Calculated properties

| formula | space group | method | remark | result |
|---|---|---|---|---|
| LuRhIn | Pnma, orthorhombic | DFT-r2SCAN | - | principal component of the electric field gradient at the lutetium site 8.54 ×10²¹ V/m²; ηQ(Lu) 0.02; magnitude of the Lu quadrupole coupling constant 721 MHz; highest-frequency Lu NQR line 154 MHz; principal component of the electric field gradient at the rhodium site 8.22 ×10²¹ V/m²; ηQ(Rh) 0.64 |
| Ti6Sn2Sb | P-62m, hexagonal | DFT-r2SCAN | - | mean Bader basin volume V_Bader of Ti 13.6 Å³; mean Bader basin volume V_Bader of Sn 30.0 Å³; mean Bader basin volume V_Bader of Sb 29.4 Å³ |
| LaGa2Al | Ama2 | DFT-r2SCAN | - | ωp 3.55 eV; Fermi-surface rms average of vF 5.81 ×10⁵ m/s; bulk resistivity × electron mean free path 24.3 ×10⁻¹⁶ Ω m²; minimum plasma frequency 2.74 eV; largest principal value of ωp 4.76 eV; best-axis ρλ 14.1 ×10⁻¹⁶ Ω m² |
| C9H13N4NdO9 | P-1, triclinic | r2SCAN+rVV10 | 4f levels left out | energy above hull (E_hull) 156 meV per atom; crystal density 2.42 g/cm^3 |
| CuPd3O6 | Cmmm | DFT-r2SCAN | elastically unstable | crystal density 7.27 g/cm^3 |
| YMn2Si3 | Cmcm | DFT-r2SCAN | - | crystal density 5.18 g/cm^3 |
| CsWH2F8 | P-1, triclinic | r2SCAN+U | - | mean Bader effective charge QB of Cs 0.96 e; mean Bader effective charge QB of W 3.20 e; mean Bader effective charge QB of H 0.76 e; mean Bader effective charge QB of F -0.71 e |
| Sr2IrSbN | P4/mmm, tetragonal | r2SCAN+rVV10 | - | shear modulus μ 31.3 GPa; modulus of elasticity 81.9 GPa; negative ratio of transverse to axial strain 0.31; crystal density 6.93 g/cm^3; B 58.0 GPa; universal anisotropy index A^U 5.0 |
| Cu2MnAlSe4 | I-42m, tetragonal | DFT-r2SCAN | - | net magnetization 0.50 μB/atom |
| Eu2Te4O11 | C2/c, monoclinic | DFT-r2SCAN | - | mean Bader basin volume V_Bader of Eu 14.5 Å³; mean Bader basin volume V_Bader of Te 17.9 Å³; mean Bader basin volume V_Bader of O 14.2 Å³ |
| GdOF | P4/nmm, tetragonal | DFT-r2SCAN | - | nearest-neighbour bond length d(Gd–O) 2.28 Å; nearest-neighbour bond length d(Gd–F) 2.52 Å |
| Y6AuTe5 | C2/m, monoclinic | r2SCAN+rVV10 | - | average volume per atom 28.9 A^3/atom |
| ScNb2B4 | Immm | DFT-r2SCAN | - | ωp 4.53 eV; Fermi-surface rms average of vF 6.13 ×10⁵ m/s; bulk resistivity × electron mean free path 15.2 ×10⁻¹⁶ Ω m²; minimum plasma frequency 3.30 eV; largest principal value of ωp 6.17 eV; best-axis ρλ 8.30 ×10⁻¹⁶ Ω m² |
| KFeTeO6 | P312, trigonal | r2SCAN+U | - | μ_Fe 2.76 Bohr magnetons |
| CrZr3Se8 | R-3m | r2SCAN+rVV10 | - | net magnetization 0.00 μB/atom |
| SrNi2P4 | Fddd, orthorhombic | DFT-r2SCAN | - | stiffness matrix element C44 49.9 GPa; stiffness matrix element C55 66.0 GPa; stiffness matrix element C66 42.9 GPa |